DFT results

PtRh6Co in C2/m, monoclinic; r²SCAN; shear modulus 131 GPa; Young's modulus (Y) 336 GPa; Poisson's ratio σ 0.29; crystal density 13.2 g/cm^3; bulk modulus of elasticity 261 GPa; A^U 0.50
AgIr5S8 in F-43m; r²SCAN; shear modulus 30.2 GPa; Young's modulus (Y) 84.3 GPa; Poisson's ratio σ 0.39; crystal density 8.82 g/cm^3; bulk modulus of elasticity 133 GPa; A^U 0.06
AlZn2Sr5 in I4/mcm, tetragonal; r²SCAN; shear modulus 13.7 GPa; Young's modulus (Y) 34.5 GPa; Poisson's ratio σ 0.26; crystal density 3.40 g/cm^3; bulk modulus of elasticity 23.7 GPa; A^U 0.37
GaZn4 in C2/m, monoclinic; r²SCAN; shear modulus 24.7 GPa; Young's modulus (Y) 66.6 GPa; Poisson's ratio σ 0.35; crystal density 7.17 g/cm^3; bulk modulus of elasticity 63.7 GPa; A^U 8.1